DFT results

Q: What does r2SCAN+rVV10//rev-vdW-DF2 give for HCl* + * → Cl* + H* on Rh(111), with * a surface site (remark: the same calculation in rev-vdW-DF2 missed its lab check; no saddle was found on the path; the slab's lower magnetic state isn't used)?
A: The maximum energy along the proposed reaction path, relative to the adsorbed reactant is 0.00 eV and the apparent barrier along the proposed path, referenced to the gas-phase reactant is -0.44 eV.

Q: What does optB88-vdW//rev-vdW-DF2 give for the surface reaction SiH3Br_ads → SiH3_ads + Br_ads on single-crystal Mo(111) (remark: the same calculation in rev-vdW-DF2 missed its lab check; it probably has a faster way to split; no saddle was found on the path)?
A: The maximum energy along the proposed reaction path, relative to the adsorbed reactant is 0.00 eV and the apparent barrier along the proposed path, referenced to the gas-phase reactant is -2.01 eV.

Q: What does r2SCAN+rVV10//rev-vdW-DF2 give for the surface reaction CH3CH(CH3)C(CH3)CH3_ads → CH3C(CH3)C(CH3)CH3_ads + H_ads on single-crystal Ru(0001) (remark: the same calculation in rev-vdW-DF2 missed its lab check; no saddle, as the path falls straight to the products)?
A: The maximum energy along the proposed reaction path, relative to the adsorbed reactant is 0.23 eV.

Task: estimate the optB88-vdW//rev-vdW-DF2 result for the fragmentation of surface-bound Al(CH3CH(CH2)CH3)F2 into AlF2 and CH3CH(CH2)CH3 adsorbates on the aluminum-terminated (110) facet of Al3Ti (remark: the same calculation in rev-vdW-DF2 missed its lab check; an earlier saddle may be higher; no saddle was found on the path; the top lies below the separated reactants or products).
Answer: maximum energy along the proposed reaction path, relative to the adsorbed reactant 0.53 eV and apparent barrier along the proposed path, referenced to the gas-phase reactant -1.51 eV